First-principles data

## Al1 Ga2 P3 (space group Cmc2$_1$, #36)
MACE-MPA-0 (machine-learned potential) results
alloy formation enthalpy from the P63mc parent compounds GaP and AlP: 3.209 meV per atom

## Al5 Ga1 P6 (space group P31m, #157)
PET-OMat-S (machine-learned potential) results
alloy formation enthalpy from the P63mc parent compounds GaP and AlP: 0.892 meV per atom